Simulation summary

Within SCAN+rVV10, Hf4AlGaN2 (P2/m) (remark: doubtful: it includes the strain energy of another functional's geometry) is found to have an E_mix (ref. Hf2GaN and Hf2AlN, both R-3m) of 0.420 meV/atom.
Hf8AlGa3N4 (R-3m) was studied in SCAN+rVV10 (remark: doubtful: it includes the strain energy of another functional's geometry), where its E_mix (ref. Hf2GaN and Hf2AlN, both R-3m) equals 1.075 meV/atom.